Relaxed structures from a DFT study of Mg on Ga's site at the threading edge (a-type) dislocation in GaN (P63mc)

They can include metastable forms and reference structures, such as a clean host or a free molecule. Learned potentials proposed many of the starting structures, and made any amorphous part.

The defect in the dipole's cell (Ga339MgN340, charge -1), relaxed in r2SCAN:
680
Lattice="27.1075 0 -0.0001 1.6682 27.6389 -0.0003 0 0 10.3674" pbc="T T T"
Ga 22.842 0.237 0.002
Ga 16.118 0.29 0.002
Ga 26.237 0.38 0
Ga 12.719 0.48 0.001
Ga 2.539 0.554 0
Ga 5.942 0.694 0
Ga 9.315 0.667 0
Ga 7.634 3.456 -0.001
Ga 4.519 17.375 -0.001
Ga 7.613 17.427 -0.001
Ga 10.703 17.379 0
Ga 2.877 20.087 -0.001
Ga 12.338 20.104 0
Ga 6.03 20.17 -0.001
Ga 9.194 20.176 0
Ga 24.731 22.519 -0.001
Ga 19.462 25.141 0
Ga 22.82 25.118 0
Ga 16.017 25.342 0.001
Ga 26.271 25.28 0.001
Ga 2.573 25.459 0
Ga 12.624 25.533 0
Ga 5.945 25.589 -0.001
Ga 9.281 25.619 -0.001
Ga 21.163 19.16 0.112
N 18.024 8.425 1.947
N 21.158 8.38 1.947
N 24.298 8.43 1.946
N 14.928 8.562 1.946
N 27.404 8.573 1.944
N 3.319 8.798 1.935
N 11.911 8.778 1.939
N 6.135 9.195 1.887
N 9.094 9.174 1.89
N 19.625 11.172 1.938
N 22.693 11.171 1.937
N 16.584 11.304 1.94
N 25.74 11.302 1.938
N 1.626 11.535 1.937
N 13.595 11.528 1.939
N 4.561 11.83 1.922
N 10.665 11.817 1.924
N 7.617 11.942 1.918
N 21.158 13.915 1.925
N 18.141 14.027 1.93
N 24.179 14.017 1.929
N 15.173 14.284 1.938
N 27.15 14.278 1.937
N 3.022 14.524 1.934
N 12.199 14.522 1.935
N 6.072 14.66 1.932
N 9.157 14.659 1.933
N 19.672 16.707 1.91
N 22.646 16.69 1.908
N 16.749 17.035 1.936
N 25.57 17.016 1.934
N 1.458 17.243 1.938
N 13.757 17.254 1.94
N 4.515 17.385 1.94
N 7.613 17.434 1.94
N 10.708 17.39 1.941
N 21.165 19.459 1.899
N 18.418 19.777 1.932
N 23.898 19.755 1.929
N 26.895 19.949 1.936
N 15.418 19.975 1.939
N 2.884 20.088 1.944
N 12.331 20.108 1.945
N 6.032 20.167 1.946
N 9.192 20.174 1.947
N 19.481 0.173 1.968
N 22.841 0.208 1.969
N 16.119 0.262 1.971
N 26.238 0.348 1.964
N 2.539 0.522 1.965
N 12.718 0.453 1.968
N 9.314 0.647 1.971
N 5.942 0.673 1.97
N 17.839 2.919 1.963
N 21.154 2.891 1.962
N 14.495 3.037 1.965
N 24.487 2.951 1.962
N 0.753 3.087 1.962
N 11.094 3.237 1.969
N 4.17 3.275 1.967
N 7.634 3.447 1.982
N 19.527 5.625 1.957
N 22.788 5.632 1.956
N 16.263 5.697 1.959
N 26.07 5.718 1.957
N 12.959 5.85 1.964
N 2.289 5.878 1.961
N 9.556 6.123 1.974
N 5.706 6.152 1.972
N 17.56 22.539 1.97
N 24.728 22.503 1.968
N 14.182 22.748 1.96
N 28.123 22.699 1.957
N 4.332 22.834 1.956
N 7.613 22.894 1.956
N 10.887 22.865 1.957
N 19.438 25.112 1.98
N 22.847 25.087 1.98
N 16.008 25.317 1.967
N 26.283 25.252 1.965
N 2.577 25.428 1.961
N 12.621 25.51 1.964
N 5.944 25.566 1.962
N 9.28 25.599 1.964
N 21.138 22.299 2.093
Ga 19.49 2.017 2.592
Ga 22.828 2.05 2.593
Ga 16.147 2.106 2.594
Ga 26.199 2.182 2.593
Ga 12.76 2.296 2.595
Ga 2.496 2.359 2.594
Ga 5.927 2.531 2.598
Ga 9.335 2.506 2.598
Ga 21.158 4.729 2.591
Ga 17.879 4.758 2.592
Ga 24.446 4.788 2.591
Ga 0.663 4.919 2.591
Ga 14.577 4.875 2.592
Ga 4.058 5.111 2.595
Ga 11.202 5.076 2.597
Ga 7.644 5.312 2.635
Ga 16.43 7.535 2.593
Ga 19.577 7.463 2.592
Ga 22.743 7.47 2.592
Ga 25.899 7.553 2.592
Ga 1.901 7.699 2.592
Ga 13.33 7.676 2.594
Ga 4.911 7.911 2.592
Ga 10.318 7.889 2.594
Ga 21.159 10.212 2.591
Ga 18.068 10.26 2.592
Ga 24.254 10.264 2.591
Ga 15.02 10.403 2.592
Ga 27.309 10.412 2.59
Ga 3.196 10.638 2.587
Ga 12.029 10.622 2.588
Ga 6.114 10.983 2.586
Ga 9.113 10.969 2.587
Ga 19.622 12.996 2.587
Ga 22.694 12.994 2.587
Ga 16.588 13.138 2.588
Ga 25.735 13.135 2.587
Ga 1.607 13.38 2.586
Ga 13.613 13.375 2.587
Ga 4.58 13.641 2.589
Ga 10.644 13.632 2.589
Ga 7.614 13.743 2.589
Ga 21.155 15.723 2.578
Ga 24.193 15.837 2.581
Ga 18.125 15.851 2.581
Ga 15.186 16.134 2.586
Ga 27.136 16.125 2.585
Ga 3.022 16.353 2.589
Ga 12.197 16.353 2.59
Ga 6.074 16.48 2.59
Ga 9.151 16.48 2.59
Ga 19.705 18.523 2.559
Ga 22.613 18.501 2.558
Ga 16.855 18.89 2.585
Ga 25.459 18.867 2.583
Ga 1.371 19.081 2.588
Ga 13.84 19.094 2.589
Ga 4.475 19.215 2.589
Ga 10.746 19.222 2.59
Ga 7.613 19.263 2.589
Ga 19.263 21.506 2.575
Ga 23.017 21.475 2.575
Ga 15.811 21.784 2.577
Ga 26.485 21.752 2.575
Ga 2.707 21.912 2.584
Ga 12.504 21.936 2.585
Ga 5.985 21.998 2.587
Ga 9.242 22.006 2.588
Ga 21.139 24.154 2.603
Ga 24.599 24.33 2.583
Ga 17.682 24.37 2.583
Ga 28.021 24.525 2.587
Ga 14.276 24.581 2.588
Ga 4.287 24.667 2.588
Ga 7.617 24.731 2.589
Ga 10.932 24.703 2.589
Ga 22.83 26.939 2.592
Ga 19.458 26.965 2.592
Ga 26.233 27.085 2.592
Ga 16.054 27.157 2.592
Ga 2.535 27.26 2.592
Ga 5.933 27.408 2.592
Ga 9.291 27.446 2.592
Ga 12.652 27.355 2.592
Ga 7.608 8.452 2.716
N 21.159 4.748 4.549
N 24.445 4.809 4.548
N 0.657 4.943 4.55
N 16.437 7.531 4.538
N 19.579 7.465 4.539
N 22.741 7.473 4.539
N 25.892 7.552 4.536
N 1.882 7.689 4.531
N 13.348 7.664 4.534
N 4.874 7.885 4.52
N 10.352 7.862 4.524
N 7.606 8.158 4.51
N 18.062 10.247 4.533
N 21.159 10.204 4.532
N 24.259 10.253 4.532
N 15.011 10.383 4.533
N 27.317 10.393 4.531
N 3.205 10.618 4.527
N 12.019 10.6 4.529
N 6.128 10.941 4.504
N 9.097 10.924 4.506
N 19.614 12.978 4.524
N 22.701 12.977 4.523
N 16.57 13.114 4.527
N 25.753 13.112 4.525
N 13.595 13.35 4.53
N 1.625 13.356 4.529
N 4.595 13.617 4.521
N 10.628 13.606 4.523
N 7.614 13.72 4.518
N 21.154 15.695 4.507
N 18.105 15.819 4.514
N 24.213 15.806 4.512
N 15.172 16.106 4.53
N 27.15 16.099 4.528
N 3.035 16.333 4.53
N 12.184 16.331 4.531
N 6.079 16.465 4.529
N 9.146 16.464 4.53
N 22.639 18.442 4.472
N 19.677 18.463 4.475
N 25.461 18.835 4.524
N 16.853 18.857 4.527
N 1.374 19.064 4.535
N 13.838 19.074 4.537
N 4.478 19.207 4.537
N 10.744 19.212 4.538
N 7.613 19.258 4.538
N 26.498 21.761 4.549
N 2.71 21.923 4.548
N 12.501 21.942 4.549
N 5.987 22.008 4.547
N 9.242 22.014 4.547
N 19.49 2.046 4.557
N 16.144 2.136 4.558
N 22.831 2.08 4.556
N 26.201 2.217 4.554
N 12.755 2.329 4.561
N 2.498 2.394 4.558
N 9.33 2.531 4.569
N 5.928 2.556 4.568
N 17.881 4.777 4.55
N 14.581 4.895 4.552
N 4.053 5.138 4.559
N 11.204 5.101 4.561
N 7.639 5.324 4.593
N 19.193 21.517 4.576
N 23.09 21.485 4.574
N 15.798 21.79 4.551
N 21.136 24.214 4.599
N 17.67 24.41 4.558
N 24.608 24.371 4.556
N 14.269 24.608 4.555
N 28.026 24.557 4.552
N 4.291 24.693 4.552
N 10.93 24.723 4.553
N 7.618 24.751 4.552
N 19.452 27.004 4.564
N 22.833 26.977 4.563
N 26.239 27.124 4.557
N 16.045 27.194 4.56
N 2.541 27.297 4.555
N 5.937 27.437 4.558
N 12.645 27.384 4.56
N 9.289 27.47 4.559
Ga 19.481 0.192 5.187
Ga 22.839 0.232 5.185
Ga 16.12 0.285 5.185
Ga 26.236 0.379 5.184
Ga 12.719 0.48 5.185
Ga 2.539 0.553 5.184
Ga 5.942 0.694 5.184
Ga 9.315 0.667 5.184
Ga 17.84 2.936 5.183
Ga 21.154 2.908 5.183
Ga 24.485 2.973 5.182
Ga 0.75 3.115 5.181
Ga 14.497 3.058 5.182
Ga 4.17 3.307 5.181
Ga 11.094 3.265 5.182
Ga 7.634 3.456 5.183
Ga 19.529 5.632 5.18
Ga 22.786 5.641 5.18
Ga 16.269 5.704 5.179
Ga 26.065 5.728 5.177
Ga 2.281 5.889 5.172
Ga 12.967 5.857 5.174
Ga 9.554 6.145 5.17
Ga 5.709 6.18 5.169
Ga 18.026 8.418 5.182
Ga 21.158 8.376 5.181
Ga 24.296 8.424 5.181
Ga 14.933 8.547 5.182
Ga 27.4 8.56 5.181
Ga 3.309 8.777 5.179
Ga 11.92 8.754 5.181
Ga 6.164 9.139 5.158
Ga 9.061 9.116 5.16
Ga 19.621 11.161 5.182
Ga 22.697 11.16 5.181
Ga 16.575 11.287 5.182
Ga 25.749 11.287 5.181
Ga 1.636 11.515 5.178
Ga 13.586 11.506 5.179
Ga 4.58 11.802 5.174
Ga 10.645 11.788 5.175
Ga 7.617 11.918 5.173
Ga 21.157 13.899 5.179
Ga 18.128 14.008 5.18
Ga 24.192 13.999 5.179
Ga 15.158 14.263 5.178
Ga 27.165 14.259 5.177
Ga 3.037 14.504 5.179
Ga 12.184 14.5 5.18
Ga 6.078 14.646 5.179
Ga 9.15 14.644 5.18
Ga 19.659 16.674 5.175
Ga 22.658 16.659 5.174
Ga 16.742 17.018 5.177
Ga 25.576 17.001 5.175
Ga 1.463 17.228 5.181
Ga 13.752 17.236 5.182
Ga 4.518 17.375 5.183
Ga 7.613 17.427 5.182
Ga 10.704 17.379 5.183
Ga 23.864 19.731 5.174
Ga 18.45 19.753 5.177
Ga 26.872 19.941 5.182
Ga 15.44 19.964 5.183
Ga 2.874 20.087 5.183
Ga 12.341 20.104 5.184
Ga 6.03 20.169 5.183
Ga 9.195 20.175 5.183
Ga 21.12 22.341 5.25
Ga 24.72 22.529 5.179
Ga 17.563 22.564 5.182
Ga 28.112 22.721 5.179
Ga 14.192 22.764 5.18
Ga 4.327 22.852 5.181
Ga 7.614 22.909 5.182
Ga 10.892 22.879 5.182
Ga 19.435 25.138 5.195
Ga 22.846 25.112 5.195
Ga 16.013 25.342 5.185
Ga 26.274 25.28 5.185
Ga 2.573 25.458 5.183
Ga 12.625 25.532 5.183
Ga 5.944 25.589 5.183
Ga 9.282 25.618 5.183
Ga 21.164 19.188 5.301
N 26.239 0.349 7.147
N 2.539 0.522 7.148
N 17.839 2.919 7.147
N 21.154 2.891 7.146
N 14.494 3.037 7.148
N 24.487 2.951 7.145
N 0.753 3.087 7.146
N 19.527 5.625 7.14
N 22.788 5.632 7.14
N 16.263 5.698 7.143
N 26.071 5.718 7.141
N 2.289 5.878 7.145
N 12.959 5.85 7.147
N 18.024 8.425 7.131
N 21.158 8.38 7.13
N 24.297 8.43 7.13
N 14.928 8.562 7.13
N 27.404 8.573 7.128
N 3.319 8.798 7.119
N 11.911 8.778 7.122
N 6.135 9.195 7.07
N 9.093 9.174 7.074
N 19.625 11.172 7.121
N 22.693 11.171 7.121
N 16.584 11.304 7.123
N 25.74 11.302 7.122
N 1.627 11.534 7.121
N 13.595 11.528 7.122
N 4.561 11.829 7.106
N 10.665 11.817 7.107
N 7.617 11.942 7.102
N 21.158 13.916 7.109
N 18.141 14.028 7.113
N 24.179 14.017 7.112
N 15.173 14.283 7.121
N 27.151 14.277 7.12
N 3.022 14.523 7.117
N 12.199 14.521 7.119
N 6.072 14.66 7.116
N 9.157 14.659 7.116
N 19.671 16.709 7.094
N 22.647 16.692 7.092
N 16.746 17.032 7.118
N 25.573 17.013 7.115
N 1.459 17.242 7.122
N 13.756 17.253 7.123
N 4.515 17.384 7.123
N 7.613 17.434 7.124
N 10.707 17.39 7.124
N 21.166 19.464 7.094
N 23.911 19.74 7.1
N 18.407 19.765 7.103
N 26.899 19.948 7.121
N 15.415 19.975 7.124
N 2.886 20.088 7.127
N 12.329 20.108 7.129
N 6.033 20.167 7.13
N 9.191 20.174 7.13
N 17.534 22.547 7.143
N 24.753 22.51 7.141
N 14.176 22.749 7.14
N 28.13 22.701 7.137
N 4.333 22.835 7.138
N 7.613 22.894 7.139
N 10.885 22.866 7.14
N 26.286 25.253 7.149
N 2.578 25.429 7.144
N 12.619 25.511 7.148
N 5.945 25.566 7.146
N 9.279 25.599 7.147
N 19.481 0.171 7.154
N 22.843 0.21 7.15
N 16.117 0.264 7.152
N 12.717 0.454 7.151
N 9.313 0.647 7.155
N 5.942 0.673 7.154
N 11.093 3.237 7.153
N 4.17 3.275 7.151
N 7.634 3.448 7.166
N 9.556 6.123 7.158
N 5.706 6.152 7.156
N 21.125 22.322 7.215
N 19.422 25.12 7.158
N 22.86 25.092 7.158
N 16.004 25.319 7.151
Ga 19.705 18.524 7.746
Ga 22.613 18.502 7.745
Ga 19.49 2.017 7.778
Ga 16.146 2.108 7.778
Ga 22.829 2.051 7.777
Ga 26.199 2.183 7.777
Ga 12.759 2.297 7.779
Ga 2.496 2.36 7.778
Ga 5.927 2.531 7.781
Ga 9.334 2.506 7.782
Ga 21.158 4.729 7.775
Ga 17.879 4.758 7.776
Ga 24.447 4.788 7.775
Ga 0.663 4.92 7.775
Ga 14.577 4.875 7.776
Ga 4.058 5.111 7.779
Ga 11.202 5.076 7.78
Ga 7.643 5.313 7.818
Ga 16.43 7.535 7.777
Ga 19.577 7.463 7.776
Ga 22.743 7.47 7.775
Ga 25.899 7.553 7.775
Ga 1.901 7.699 7.776
Ga 13.33 7.676 7.777
Ga 4.911 7.911 7.775
Ga 10.318 7.889 7.777
Ga 21.159 10.212 7.774
Ga 18.068 10.26 7.775
Ga 24.254 10.264 7.775
Ga 15.02 10.403 7.775
Ga 27.309 10.412 7.774
Ga 3.196 10.638 7.77
Ga 12.029 10.622 7.771
Ga 6.114 10.983 7.77
Ga 9.113 10.969 7.771
Ga 19.622 12.996 7.771
Ga 22.694 12.994 7.77
Ga 16.588 13.138 7.772
Ga 25.735 13.135 7.771
Ga 1.608 13.379 7.77
Ga 13.613 13.375 7.771
Ga 4.58 13.641 7.772
Ga 10.644 13.632 7.773
Ga 7.614 13.742 7.772
Ga 21.155 15.724 7.762
Ga 24.193 15.837 7.764
Ga 18.125 15.851 7.765
Ga 15.185 16.131 7.77
Ga 27.138 16.122 7.769
Ga 3.023 16.352 7.773
Ga 12.196 16.352 7.774
Ga 6.075 16.48 7.774
Ga 9.151 16.479 7.774
Ga 16.846 18.882 7.772
Ga 25.47 18.858 7.77
Ga 1.376 19.079 7.772
Ga 13.836 19.092 7.774
Ga 4.477 19.215 7.773
Ga 10.745 19.221 7.773
Ga 7.613 19.263 7.773
Ga 19.158 21.492 7.781
Ga 23.134 21.455 7.78
Ga 15.791 21.785 7.767
Ga 26.506 21.752 7.765
Ga 2.712 21.912 7.768
Ga 12.499 21.936 7.77
Ga 5.986 21.998 7.771
Ga 9.241 22.006 7.771
Ga 21.136 24.201 7.801
Ga 24.607 24.335 7.778
Ga 17.673 24.376 7.779
Ga 28.024 24.526 7.772
Ga 14.272 24.582 7.773
Ga 4.288 24.668 7.772
Ga 7.617 24.731 7.773
Ga 10.931 24.703 7.773
Ga 22.835 26.944 7.783
Ga 19.452 26.971 7.783
Ga 26.235 27.087 7.776
Ga 16.052 27.159 7.777
Ga 2.536 27.261 7.775
Ga 5.933 27.409 7.775
Ga 9.291 27.446 7.776
Ga 12.651 27.355 7.776
Ga 7.608 8.452 7.9
N 16.14 2.142 9.742
N 19.49 2.051 9.741
N 22.835 2.086 9.739
N 26.203 2.218 9.738
N 12.754 2.329 9.744
N 2.498 2.394 9.742
N 21.159 4.75 9.733
N 17.88 4.778 9.734
N 24.447 4.811 9.732
N 0.658 4.944 9.733
N 14.58 4.897 9.736
N 4.053 5.138 9.742
N 11.204 5.101 9.745
N 16.436 7.532 9.722
N 19.579 7.465 9.723
N 22.741 7.473 9.722
N 25.892 7.553 9.72
N 1.882 7.689 9.715
N 13.348 7.664 9.717
N 4.875 7.885 9.704
N 10.352 7.862 9.707
N 7.606 8.158 9.693
N 18.062 10.247 9.717
N 21.159 10.204 9.716
N 24.259 10.252 9.715
N 15.011 10.382 9.716
N 27.318 10.393 9.714
N 3.206 10.618 9.71
N 12.018 10.599 9.713
N 6.128 10.941 9.687
N 9.097 10.924 9.69
N 19.614 12.977 9.707
N 22.701 12.976 9.707
N 16.569 13.112 9.71
N 25.754 13.11 9.709
N 13.594 13.348 9.714
N 1.626 13.354 9.712
N 4.596 13.617 9.705
N 10.627 13.606 9.707
N 7.614 13.72 9.702
N 21.154 15.693 9.691
N 18.101 15.815 9.697
N 24.216 15.802 9.695
N 15.168 16.101 9.713
N 27.154 16.094 9.712
N 3.037 16.332 9.714
N 12.183 16.33 9.715
N 6.08 16.465 9.713
N 9.145 16.464 9.713
N 22.649 18.436 9.656
N 19.665 18.457 9.66
N 16.837 18.842 9.711
N 25.476 18.822 9.708
N 1.38 19.062 9.719
N 13.831 19.072 9.72
N 4.48 19.207 9.721
N 10.742 19.211 9.722
N 7.613 19.257 9.722
N 23.198 21.448 9.732
N 19.085 21.478 9.734
N 15.773 21.791 9.737
N 26.522 21.762 9.735
N 2.717 21.923 9.731
N 12.494 21.942 9.733
N 5.988 22.008 9.73
N 9.24 22.014 9.731
N 21.136 24.305 9.74
N 17.67 24.41 9.747
N 24.609 24.372 9.745
N 14.266 24.609 9.739
N 28.029 24.559 9.737
N 4.292 24.694 9.736
N 10.928 24.724 9.737
N 7.618 24.751 9.736
N 22.845 26.997 9.749
N 26.241 27.126 9.741
N 16.043 27.195 9.744
N 2.542 27.299 9.739
N 5.937 27.438 9.742
N 12.644 27.385 9.743
N 9.289 27.471 9.743
N 9.33 2.531 9.752
N 5.928 2.556 9.752
N 7.639 5.324 9.777
N 19.441 27.022 9.75
Ga 6.164 9.139 10.341
Ga 9.061 9.116 10.344
Ga 19.481 0.194 10.366
Ga 17.839 2.937 10.366
Ga 21.156 2.909 10.366
Ga 24.487 2.975 10.366
Ga 0.751 3.115 10.365
Ga 14.496 3.061 10.366
Ga 4.17 3.307 10.364
Ga 11.094 3.265 10.365
Ga 19.529 5.633 10.364
Ga 22.787 5.642 10.363
Ga 16.268 5.704 10.363
Ga 26.065 5.729 10.361
Ga 2.282 5.889 10.356
Ga 12.967 5.858 10.358
Ga 9.554 6.145 10.354
Ga 5.709 6.18 10.352
Ga 18.025 8.418 10.366
Ga 21.158 8.376 10.365
Ga 24.296 8.424 10.365
Ga 14.932 8.546 10.366
Ga 27.4 8.56 10.364
Ga 3.309 8.777 10.363
Ga 11.919 8.754 10.365
Ga 19.621 11.16 10.365
Ga 22.697 11.159 10.365
Ga 16.574 11.285 10.365
Ga 25.75 11.286 10.364
Ga 1.636 11.514 10.362
Ga 13.585 11.505 10.363
Ga 4.58 11.802 10.358
Ga 10.645 11.788 10.359
Ga 7.617 11.918 10.357
Ga 21.157 13.897 10.362
Ga 18.126 14.006 10.364
Ga 24.193 13.996 10.363
Ga 15.157 14.261 10.362
Ga 27.167 14.257 10.361
Ga 3.037 14.503 10.363
Ga 12.183 14.5 10.364
Ga 6.078 14.646 10.363
Ga 9.15 14.644 10.364
Ga 19.655 16.668 10.358
Ga 22.662 16.653 10.357
Ga 16.736 17.012 10.362
Ga 25.582 16.996 10.361
Ga 1.464 17.226 10.365
Ga 13.75 17.235 10.366
Ga 23.885 19.727 10.36
Ga 18.429 19.751 10.361
Ga 26.879 19.94 10.364
Ga 15.433 19.963 10.365
Mg 21.136 22.297 10.352
Ga 17.555 22.553 10.366
Ga 28.12 22.721 10.365
Ga 14.184 22.765 10.366
Ga 4.33 22.853 10.365
Ga 7.614 22.909 10.366
Ga 10.889 22.88 10.366
